Calculated properties

formula & system & theory & remark & E$_{TS}$ − E$_{IS}$ [eV] & energy of the final state relative to the initial state [eV] \\
\hline
SiO$_2$ on Si(001) & Si dangling bond (backed by three Si, a centre of the Pb family) near the interface, 0.9 Å into the Si from interface 1, total charge 0, reaction: Si-H + H2O → Si-OH + H2 & HSE06 & one path at one site in one model; the reactants have a lower arrangement; not checked against measurements & 1.34 & -0.61 \\